DFT results

[r2SCAN] H interstitial in low-density amorphous InGaZnO₄ (5.53 g/cm³), average of (1 In, 1 Ga, 2 Zn)-coordinated O sites (remark: a learned potential made the glass; not checked against measurements): ΔE vs the average O site for the +1 charge state = 0.05 eV